Ge–O bond cleavage in GeCl(OH)2-OGeH3 (a cluster model of GeO2) by HF2⁻ in aqueous solution, associative pathway, 3 additional explicit waters, etchant concentration 1 mol/L | ωB97M-V/SMD//B3LYP-D4 (remark: this method missed its lab check) | Gibbs energy of the reactant complex relative to the separated reactants (25 °C): 9.5 kJ/mol | Gibbs energy of the first transition state relative to the separated reactants (Ge-F forms, 25 °C): 22.2 kJ/mol | Gibbs energy of the first intermediate relative to the separated reactants (adduct, 25 °C): -3.7 kJ/mol | Gibbs energy of the second transition state relative to the separated reactants (H transfer, 25 °C): 15.1 kJ/mol | Gibbs energy of the second intermediate relative to the separated reactants (adduct, 25 °C): 14.8 kJ/mol | Gibbs energy of the third transition state relative to the separated reactants (Ge-O breaks, 25 °C): 26.4 kJ/mol
the gas-phase reaction AlH2(OEt) → AlH + EtOH | transition-state theory on PBE0-D3(BJ) (remark: not checked against measurements) | log10 of the high-pressure rate constant in s⁻¹ (200 °C): -17.9 | log10 of the high-pressure rate constant in s⁻¹ (300 °C): -12.4 | log10 of the high-pressure rate constant in s⁻¹ (400 °C): -8.5
Ag in place of one Si atom 4.9 Å below the Ni/Si-terminated NiSi(111) surface, axes b < a < c | BEEF-vdW on rescaled rev-vdW-DF2 geometries (remark: the same calculation in rev-vdW-DF2 missed its lab check on pure metals) | substitution energy (Ag taken from solid Ag, Si returned to solid Si): 1.84 eV
amorphous SiO2 with 4.1×10¹⁴ OH/cm², MoO2Cl2 adsorbed on a full inhibitor layer of pinacolborane (bound by HBpin + H* → BC6H12O2* + H2; 2.8 per nm²), 1.45 nm² supercell | transition-state theory on ωB97M-V//r²SCAN+rVV10 (remark: not checked against measurements; one patch of a glass that a learned potential made; the reference layer relaxed to a lower form; the slab has a lower form; with estimated vibrations) | log10 of the rate constant of molecular desorption in s⁻¹ (250 °C): 12.9
α-Si3N4 (P31c), interstitial Ta | HSE06 hybrid DFT (remark: a lower state may be missing; spin-orbit coupling matters here, and is left out; less sure for a partly filled d or f shell; the host's gap may be too narrow; this method missed its lab check) | transition level above valence band (+3/+2): 2.04 eV | transition level below conduction band (+3/+2): 4.09 eV | transition level above valence band (+2/+1): 2.73 eV | transition level below conduction band (+2/+1): 3.40 eV | transition level above valence band (+1/-1): 4.65 eV | transition level below conduction band (+1/-1): 1.48 eV
clean Si0.75Ge0.25(001)-(2×1) at the in-plane lattice constant of Si (−1.0% strain), reaction PH3(g) → PH2* + H* (dissociative adsorption) at the two atoms of one dimer (bare Ge and bare Ge), 2.36 nm² surface cell | RPBE//r²SCAN+rVV10 (remark: not checked against measurements; one random arrangement of the alloy; the adsorbed state is at another site) | adsorption energy before reaction (negative if bound): -0.65 eV
splitting of Si(CH3)3–OSiH3 (a cluster mimicking low-k organosilica) at the Si–O bond by HF and H3O⁺ acting together in water, explicit solvation by 3 extra waters, 1 molar etchant in preassociated form, direct channel, not via an adduct | PBE0-D3(BJ)/SMD//B3LYP-D4 (remark: this method missed its lab check) | Gibbs energy barrier at 25 °C (largest rise from the reactants or any minimum reached first): 86.4 kJ/mol | log10 of the Eyring rate per bond in s⁻¹ (25 °C, 1 mol/L of preassociated etchant): -2.4
W(110) (clean surface), surface W atom (bonded to 10 W, and to 3 C of the adsorbate; 0.1 Å above the adsorbate-free surface's top heavy atom) beside intact adsorbed aniline, adsorbed at a surface density of 0.88 × 10¹⁴ per cm² | PBEsol ΔSCF on r²SCAN+rVV10 geometries (remark: its lab check passed, but had no case like this) | core-level W 4f7/2 binding energy (from the Fermi level, calibrated to one measured line): 31.22 eV | core-level W 4f7/2 binding-energy shift (relative to the substrate's own line): -0.17 eV
reaction TiBr2(g) + e⁻ → TiBr⁺(g) + Br(g) + 2e⁻ | B2GP-PLYP-D3(BJ)//ωB97X-D3(BJ) (remark: not checked against measurements) | thermochemical threshold energy at 0 K: 11.37 eV
gaseous Hf(MeCp)⁺, cation of: (methylcyclopentadienyl)hafnium | ωB97M-V//ωB97X-D3(BJ) (remark: a ground state's spin is unsure; spin-contaminated) | ground-state spin multiplicity: 1
bare Ru(0001), reaction Ru(tmm)(CO)3 → Ru(tmm)(CO)2* + CO* (Ru(tmm)(CO)3 = tricarbonyl(trimethylenemethane)ruthenium) at a full inhibitor layer of 1-hexyne (bound by BuCCH → C6H9* + ½ H2; 6.3 per nm²), less one molecule per cell,, 1.57 nm² cell | rev-vdW-DF2//r²SCAN+rVV10 (remark: not checked against measurements; other bonds change too; the top may be a constrained point on the way into the layer) | transition-state energy (relative to the separated reactants): 3.51 eV | shift of the transition-state energy by the inhibitor (inhibited less uninhibited surface, each at its best site): 6.85 eV
LuNi2Ge2 (I4/mmm), (001) top surface, current along [100], single crystal with fully diffuse surfaces | r²SCAN + a Boltzmann size-effect model (remark: not checked against measurements; its bulk resistivity comes from a calculation that missed its lab check) | thin-film resistivity at 295 K (5 nm thick): 44.9 μΩ cm | thin-film resistivity at 295 K (10 nm thick): 38.1 μΩ cm | thin-film resistivity at 295 K (20 nm thick): 34.2 μΩ cm
head-to-tail 90° domain wall on the (101) plane in Pca21 HfO2, a twin that exchanges a and c, by the operation (c,-b,a) | r2SCAN meta-GGA (remark: not checked against measurements) | wall energy: 635.4 mJ/m² | barrier for the whole wall to move one step (with oxygen staying in its cation tetrahedron): 82.3 mJ/m² | change in polarization across the wall (with oxygen staying in its cation tetrahedron): 72.3 μC/cm²
amorphous InGaZnO4, O atom (bonded to 1 In, 1 Ga and 1 Zn; 1.62 Å from the defect) at interstitial H (charge -1; as a hydroxyl; nearest metals In at 2.6 Å, Zn at 2.6 Å, Ga at 2.7 Å, In at 2.7 Å and In at 2.7 Å) | HSE06 on r²SCAN geometries (remark: such values missed their lab check; a learned potential made the glass; metals trap two of the electrons, and in HSE06 such forms are almost never as stable as charge +1) | quadrupole coupling C_Q of ¹⁷O: 4.43 MHz
nickel monoaluminide (NiAl) (Pm-3m), step along [1-10] on the (110) surface, stepped (2 2 -1) surface, 5.7 Å terraces separated by unreconstructed monolayer-high steps, edge termination favored by PBEsol at the middle of the chemical potential range, least coordinated site Al with 7 neighbors, 0.5 Al atoms per period above the bulk-plus-terrace count | r²SCAN+rVV10 on rescaled PBEsol geometries (remark: this method missed its lab check) | step formation energy per period (chemical potentials midway between the pure elements' limits): 521 meV | step formation energy per length (chemical potentials midway between the pure elements' limits): 129.0 meV/Å | step formation energy per period (Ni-rich, at pure Ni's chemical potential): 866 meV | step formation energy per period (Al-rich, at pure Al's chemical potential): 177 meV
amorphous Ta2O5 with 4.7×10¹⁴ OH/cm², (1-ethyl-1,4-cyclohexadiene)(ethylbenzene)ruthenium adsorbed, 1.27 nm² supercell | optB88-vdW//r²SCAN+rVV10 (remark: not checked against measurements; one patch of a glass that a learned potential made; the slab has a lower form) | molecular adsorption energy (negative if bound): -1.66 eV
clean (110) surface of RuAl, surface Ru atom (bonded to 6 Al and 4 Ru, and to F of the adsorbate; level with the adsorbate-free surface's top heavy atom; one of 2 alike) beside reacted MoF6 (split into F5Mo (on Al and Ru) and F (on Al and Ru)), adsorbed at a surface density of 1.00 × 10¹⁴ per cm² | PBEsol ΔSCF on r²SCAN+rVV10 geometries (remark: its lab check passed, but had no case like this; its calibration, in a metal, may not carry over; other products may be lower) | core-level Ru 3d5/2 binding energy (from the Fermi level, calibrated to one measured line): 278.56 eV
gaseous Rh(EtCp)(CO)2, name: dicarbonyl(ethylcyclopentadienyl)rhodium | ωB97M-V//ωB97X-D3(BJ) | C 2p share of the extra electron's orbital in the relaxed anion: 40 % | Rh 4d share of the extra electron's orbital in the relaxed anion: 33 % | C 2s share of the extra electron's orbital in the relaxed anion: 12 % | O 2p share of the extra electron's orbital in the relaxed anion: 8 % | share of the extra electron's orbital in the relaxed anion that lies outside the free atoms' occupied shells: 6 % | root-mean-square radius of the extra electron's orbital in the relaxed anion: 2.2 Å
wurtzite Al0.67Sc0.33N(0001) film sandwiched between two Al(111) electrodes under short-circuit boundary conditions, 8 cation planes thick, ordered alloy with zigzag chains of the rarer cation, fcc Al strained to fit the film, abrupt single-domain model, with 1/3 N removed and 1/3 O added for each outermost cation at its top interface, at the bottom electrode | LDA on r²SCAN+rVV10 geometries (remark: the same calculation in r2SCAN+rVV10 missed its lab check; an electrode reconstructed; a band edge may be pinned at the Fermi level; includes any change in the interface's bonding) | change in the electron barrier on polarization switching (pointing away from the electrode minus toward it): -0.15 eV
perovskite LaAlO3, stress-free, space group Imma | HSE06 on r²SCAN+rVV10 geometries (remark: not checked against measurements) | theoretical band gap: 5.15 eV
baddeleyite (zirconium dioxide), hydrogen–silicon complex (H_i–Si_Zr), q = -1 | r2SCAN meta-GGA | Bader charge of O (mean over 2 atoms 2.0 Å from the defect's centre): -1.50 e | Bader charge of O (one atom 2.1 Å from the defect's centre): -1.50 e | Bader charge of O (mean over 3 atoms 2.5 Å from the defect's centre): -1.30 e | Bader charge of O (one atom 2.6 Å from the defect's centre): -1.30 e | Bader charge of Zr (mean over 2 atoms 3.4 Å from the defect's centre): 2.65 e | Bader charge of Zr (mean over 2 atoms 3.5 Å from the defect's centre): 2.67 e
gaseous Mn(CO)5, name: pentacarbonylmanganese | PBE0-D3(BJ)//ωB97X-D3(BJ) (remark: not checked against measurements; the double hybrid and the other functionals disagree) | vertical electron affinity: 1.94 eV | adiabatic electron affinity: 2.50 eV | anion vertical detachment energy: 3.12 eV
polar orthorhombic (Pca21) HfO2 with La on 6.25% of the cation sites and Mo on 3.12% of the cation sites, stress-free, one quasi-random Hf29La2MoO64 cell, uniform polarization reversal with oxygen crossing the cation planes, through Pbcm | HSE06 on r²SCAN+rVV10 geometries (remark: not checked against measurements) | switching barrier: 179.6 meV per formula unit
freestanding anatase (I41/amd) TiO2 (100) slab with 8 cation layers, 2×1 cell, with 4 × (O replaced by 2 F) on each face per 72 Å² cell | r²SCAN+rVV10 (remark: not checked against measurements) | spacing between cation layers 1 and 2 (counted from the surface, mean of both faces): 2.053 Å | spacing between cation layers 2 and 3 (counted from the surface, mean of both faces): 1.777 Å | spacing between cation layers 3 and 4 (counted from the surface, mean of both faces): 1.978 Å | spacing between cation layers 4 and 5 (counted from the surface, mean of both faces): 1.807 Å